Simulation summary

According to LDA (VWN), ordered CdSnS0.5Te1.5 [P4mm] has a calculated E_gap of 0.00 eV.

According to mBEEF, ordered Hf0.5Zr0.5Pt6In [I4/mmm] (+1.5% biaxial strain in the (110) plane) has a density of states within about 0.4 eV of the Fermi energy of 0.481 states/eV per atom.

According to GGA-PBEsol, Hf2InN [R-3m] (-1% uniaxial strain along [11-20]) has a mean atomic volume of 16.3 Å³ per atom.

According to PET-MAD-S 1.6 (machine-learned potential), ordered Ta0.25Nb0.75As0.25P0.75 [Cm] (-4.5% biaxial strain in the (001) plane) has a mean atomic volume of 15.4 Å³ per atom.

According to r²SCAN, NbGeO4 [Cmmm] (-2% biaxial strain in the (001) plane) has a lattice parameter a of 6.415 Å, a b lattice parameter of 6.522 Å, a unit cell dimension c of 2.958 Å, a density of 6.159 g cm⁻³, a ⟨d_NN⟩ of 1.891 Å and a d_min(Nb–first shell) of 1.981 Å.

At the LDA level, C2H6N4Se2 [P21/c] (at 3 GPa) shows an electron band mass of 2.35 m₀.

At the SevenNet-l3i5 (machine-learned potential) level, Mn2IrCo2PtAl2 [Imma] shows a lowest zone-center optical phonon frequency (negative if imaginary) of 57.06 1/cm.

At the MACE-MPA-0 (machine-learned potential) level, Ni5CoCu4Bi2 [Cm] (remark: without LO-TO splitting) shows a maximum zone-center phonon frequency (no LO-TO splitting) of 239 1/cm.

According to SevenNet-0 (machine-learned potential), ZrNbCN [Pmma] has a mean atomic volume of 11.9 Å³ per atom.

At the PET-OMat-S (machine-learned potential) level, ordered Ga0.5Al0.5BAs2 [P1] shows an enthalpy of formation of 0.00 eV atom⁻¹.

At the GGA-PBEsol level, CaCdZnSe3 [Imm2] shows an enthalpy of formation of -0.94 eV atom⁻¹.

Experimentally, Mn3Ge (D0_22, I4/mmm) has a magnetic anisotropy constant of 0.91 MJ/m³ (298 K). Experimentally, Mn3Ge (hexagonal, P63/mmc) has an ordered moment of 2 μB (for Mn, neutron diffraction). At the WC level, Mn3Ge [Pm-3m] shows a density of states within about 0.2 eV of the Fermi energy of 1.133 states/eV per atom, a mean magnitude of the group velocity on the Fermi surface of 1.843 10⁵ m/s, a spin polarization ratio near the Fermi energy of 63.26 %, a largest on-site spin moment of 1.643 μB, a MCA energy (positive for easy-axis anisotropy) of 0.000 meV atom⁻¹ and a magneto-crystalline anisotropy energy (MAE) per volume (positive values favour an easy axis) of 0.000 MJ/m³.

At the PET-MAD-S 1.6 (machine-learned potential) level, CaNa2I4 [C2/m] shows an enthalpy of formation of -1.73 eV atom⁻¹.

At the GGA-PBEsol level, La3GeN2 [I4/mmm] shows a mean atomic volume of 23.2 Å³ per atom.

At the AM05 level, ordered Si0.5Ge0.5 [P-4m2] shows a median optical transition energy of 3.506 eV.

At the r²SCAN level, Hf2Ni2GaBi [P-4m2] shows a mean atomic volume of 18.2 Å³ per atom.

At the BEEF-vdW level, Mn5In [Cmmm] (remark: doubtful) shows a net spin moment of 0.53 μ_B/atom.

According to rev-vdW-DF2, Sn3Zr2SSe9 [P3m1] (remark: doubtful: the gap is so narrow that the bands may be inverted) has an electron band mass of 0.42 m₀.

According to HSE06, MnAg5Al [P4/mmm] has a calculated E_gap of 0.00 eV.

According to r²SCAN, NaLiZrF6 [P312] has a mean atomic volume of 12.2 Å³ per atom.

According to BLYP, PtNiGeSi [Pm] has an enthalpy of formation of -0.31 eV atom⁻¹.

According to r²SCAN, Na4TeO5 [I4] (+0.5% biaxial strain in the (110) plane) has an electron band mass of 0.51 m₀.

At the r2SCAN+D3(BJ) level, VCu8 [I4/mmm] (remark: not the ground state) shows a density of states within about 0.2 eV of the Fermi energy of 0.475 states/eV per atom, a spin polarization ratio near the Fermi energy of 22.13 % and a largest on-site spin moment of 2.071 μB.

At the GGA-PBEsol level, Y2BiO2 [I4/mmm] (+1.2% uniaxial strain along [100]) shows a density of states within about 0.2 eV of the Fermi energy of 0.122 states/eV per atom, an E(ε) − E(0) of 0.709 meV atom⁻¹ and a σ (uniaxial, tension positive) of 0.945 GPa.